formula	symmetry	theory	result
tetragonal Mo5NiP2	P42	r²SCAN+rVV10	volume 13.8 Å³/atom
monoclinic AlV2B2O8	P21/c	HSE	calculated least direct gap 2.23 eV; density 3.98 g/cm³; energy above competing phases 42 meV/atom
AuSnF3	P21/m	r²SCAN+rVV10	energy of formation -1.90 eV/atom
InSi	Cccm	GGA-PBEsol	density 5.13 g/cm³; states at Fermi level 0.24 per eV per atom